Computed values

| formula | case | functional | remark | shortest bond from adsorbate Cu to surface Al [Å] | shortest bond from adsorbate O to surface Al [Å] | shortest bond from adsorbate C to surface Al [Å] | longest C-C bond length within the adsorbate [Å] | Cu-O bond length within the adsorbate [Å] | longest C-O bond length within the adsorbate [Å] |
|---|---|---|---|---|---|---|---|---|---|
| Cu(P(CH3)3)(acac) adsorbed on Al-terminated θ-CuAl2(001) precovered with 5.5 CH3 per nm² | 1.83 nm² cell, acac: acetylacetonate | rev-vdW-DF2 | the surface itself rearranges; the layer rearranges into a higher form than its reference, and a lower one may exist; it may split as it lands | 2.42 | 1.84 | 2.11 | 1.52 | 2.15 | 1.52 |